Calculated properties

decomposition of adsorbed CCCHO to adsorbed HCO and adsorbed C2 on the Mo(110) surface | harmonic transition-state theory on optB88-vdW//rev-vdW-DF2 (remark: the same calculation in rev-vdW-DF2 missed its lab check on barriers) | log10 of the forward rate constant in s⁻¹ (200 °C): 4.9 | log10 of the forward rate constant in s⁻¹ (300 °C): 6.4 | log10 of the forward rate constant in s⁻¹ (400 °C): 7.5 | log10 of the backward rate constant in s⁻¹ (300 °C, per site at unit coverages): 1.4